Crystal; Space group; Functional; E_f [eV atom⁻¹]
orthorhombic potassium thioarsenate; Pnma; HSE06; -0.97
orthorhombic Cu2HfRuS5; Pmn21; r2SCAN+rVV10; -0.86